r2SCAN with a full core hole gives an O atom (of a hydroxyl; neighbours In at 2.10 Å (which has 5 O), Zn at 2.14 Å (4 O), Zn at 2.23 Å (4 O); H at 0.975 Å; 0.97 Å from the defect) at interstitial H (charge +1; as a hydroxyl; nearest metals Zn at 2.3 Å, Zn at 2.6 Å, In at 2.7 Å, Ga at 2.7 Å and Zn at 2.7 Å) in amorphous InGaZnO4 (cooled at 270 K/ps) (1 eV broadening, energy scale calibrated to ZnO's measured peak) (remark: such values missed their lab check; a learned potential made the glass) an O K-edge onset energy (σ = 0.25 Mb) of 533.16 eV, a centre of gravity of the oxygen K-edge X-ray absorption spectrum over 528–548 eV of 539.14 eV and a X-ray energy at which the O K-edge absorption has its only peak of 537.9 eV.
r2SCAN+rVV10 predicts that monoclinic ZrO2 (P21/c) alloyed with Sn at 6.25% of the metal sites (on a (111) polar-phase template at -2% epitaxial strain, in its own energetically favored orientation, one Zr30Sn2O64 quasirandom configuration) (remark: not checked against measurements; the monoclinic phase is strongly distorted) has a minimum pseudocubic lattice parameter of 5.061 Å, an intermediate edge length of the pseudocubic cell of 5.166 Å and a longest pseudocubic axis of 5.363 Å.
HISS gives the C–C complex (C(Si)–C(Si)) in β-Si3N4 (total spin moment of 0 μB in the 0 charge state and 1 μB in the -1 charge state, with a metastable structure in the 0 charge state) (remark: one charge is never the lowest (negative U); the pair isn't bound at some charges; such values missed their lab check) a spectral width of the emission at T = 0 K (e⁻ capture, initial q = 0) of 0.67 eV and a luminescence band width at 0 K for capture of a hole by the defect with charge -1 of 0.76 eV.
HSE06 on r2SCAN geometries predicts that an O atom (bonded to 4 Zn; 2.83 Å from the defect) at an O vacancy holding two H (charge 0; as two H on metals; the missing O was bonded to 2 In and 2 Zn; nearest metals Zn at 1.9 Å, In at 2.4 Å, Zn at 2.6 Å, In at 2.8 Å and Zn at 3.0 Å) in non-crystalline In-Zn oxide of metal composition In:Zn = 1:2 (remark: such values missed their lab check; a learned potential made the glass) has a ¹⁷O quadrupolar coupling constant C_Q of -3.98 MHz.
PBEsol ΔSCF on r2SCAN+rVV10 geometries gives a C atom (bonded to 3 H and Si; C-Si 1.89 Å) of intact adsorbed SiMe3(NEt2) on Ru(0001)-(2×2) with 0.25 ML of O in hcp sites (surface coverage 0.99 nm⁻²) (remark: not checked against measurements) a core-level C 1s binding-energy shift (relative to C bonded to 3 H and Si in gaseous SiMe3(NEt2), after adding the adsorbate-free surface's work function) of -0.72 eV.
r2SCAN+rVV10 gives GaN(10-10):NH2,H (one NH2 per top Ga, one H per top N) + 8.1 HCl nm⁻² (surface unit cell of 0.99 nm²) a number of back bonds broken in the simulation cell of 0.
rev-vdW-DF2 predicts that a bilayer of H-WSTe (S-W-Te from the bottom) sliding from AbA BaB to AbA CbC stacking (stacking listed bottom to top, anions in uppercase) (remark: not checked against measurements; rough, as the gap is nearly or fully closed; sensitive to the choice of valence shells) has an areal interlayer binding energy with AbA BaB stacking order of 24.24 meV/Å^2, an interlayer sliding barrier starting from the AbA BaB configuration of 33.05 meV per unit cell, an interlayer sliding barrier per unit area starting from the AbA BaB configuration of 3.408 meV/Å^2, a sliding energy barrier from AbA CbC stacking of 3.45 meV per unit cell and a peak shear stress between the layers on leaving the AbA BaB registry of 677 MPa.
transition-state theory on HSE06-D3(BJ)//r2SCAN+rVV10 predicts that the etch step (*O)3Si(CF3) + HCl(g) → (*O)3SiCl + CHF3(g) (HCl replacing CF3) on α-cristobalite SiO2(101) slab terminated by 4.9 single Si–OH groups per nm² of surface (1.63 nm² supercell) (remark: r2SCAN+rVV10 missed its lab check on barriers) has a log10 of the rate constant in s⁻¹ for reaction from the adsorbed state at 25 °C of -34.1, a log10 of the rate constant in s⁻¹ for reaction from the adsorbed state at 250 °C of -14.1 and a log10 of the rate constant in s⁻¹ for reaction from the adsorbed state at 600 °C of -3.5.